Calculated properties

monoclinic Sc2ZrSe4 (space group C2/m, #12) was studied in r2SCAN, where its unsigned quadrupole coupling constant (QCC) of Zr equals 39.7 MHz and its highest Zr NQR frequency equals 11.6 MHz.
Within r2SCAN+rVV10, monoclinic C16H11NOS (space group Cc, #9) is found to have an unsigned quadrupole coupling constant (QCC) of N of 4.53 MHz, a highest N NQR frequency of 3.43 MHz, an EFG V_zz (S) of -21.2 ×10²¹ V/m², an EFG asymmetry parameter η at the S site of 0.92, an unsigned quadrupole coupling constant (QCC) of S of 35.5 MHz and a highest S NQR frequency of 20.1 MHz.
Within r2SCAN, Ba2MgGe2O7 (space group P-421m) is found to have an unsigned quadrupole coupling constant (QCC) of Mg of 7.65 MHz, a highest Mg NQR frequency of 2.30 MHz, an EFG V_zz (Ge) of 9.04 ×10²¹ V/m², an EFG asymmetry parameter η at the Ge site of 0.61, an unsigned quadrupole coupling constant (QCC) of Ge of 42.8 MHz and a highest Ge NQR frequency of 6.92 MHz.
triclinic CuRe2(NH3)4O8 (space group P-1, #2) was studied in r2SCAN+U+rVV10, where its unsigned quadrupole coupling constant (QCC) of Re equals 411 MHz and its highest Re NQR frequency equals 121 MHz.
Within r2SCAN, tetragonal MgPd4Ag4 (space group I4/mmm, #139) is found to have an unsigned quadrupole coupling constant (QCC) of Pd of 47.9 MHz, a highest Pd NQR frequency of 14.1 MHz, an EFG V_zz (Ag) of -3.98 ×10²¹ V/m² and an EFG asymmetry parameter η at the Ag site of 0.77.
orthorhombic Ba2PuO3N (space group Immm, #71) was studied in r2SCAN, where its unsigned quadrupole coupling constant (QCC) of N equals 1.20 MHz and its highest N NQR frequency equals 1.09 MHz.
Ca4Sb2Te (space group I-42d) was studied in r2SCAN+rVV10, where its unsigned quadrupole coupling constant (QCC) of Sb equals 67.8 MHz, its highest Sb NQR frequency equals 18.8 MHz, its EFG V_zz (Te) equals 5.42 ×10²¹ V/m² and its EFG asymmetry parameter η at the Te site equals 0.00.
Within r2SCAN+rVV10, rhombohedral LiTl2AsI6 (space group R3, #146) is found to have an unsigned quadrupole coupling constant (QCC) of As of 3.56 MHz and a highest As NQR frequency of 1.78 MHz.
CoCrSe3 (space group Cmc21) was studied in r2SCAN, where its unsigned quadrupole coupling constant (QCC) of Cr equals 2.94 MHz and its highest Cr NQR frequency equals 1.48 MHz.
Within r2SCAN, anatase-type ZrO2 (space group I41/amd, #141) is found to have an unsigned quadrupole coupling constant (QCC) of O of 0.245 MHz and a highest O NQR frequency of 0.067 MHz.
Within r2SCAN+U, orthorhombic Rb2CrCl5·H2O (space group Pnma, #62) is found to have an unsigned quadrupole coupling constant (QCC) of Cr of 4.80 MHz, a highest Cr NQR frequency of 2.40 MHz, an EFG V_zz (O) of -15.2 ×10²¹ V/m², an EFG asymmetry parameter η at the O site of 0.57, an unsigned quadrupole coupling constant (QCC) of O of 9.40 MHz and a highest O NQR frequency of 2.67 MHz.
orthorhombic CaCuPtO4 (space group Imma, #74) was studied in r2SCAN+U, where its unsigned quadrupole coupling constant (QCC) of Cu equals 76.1 MHz and its highest Cu NQR frequency equals 38.4 MHz.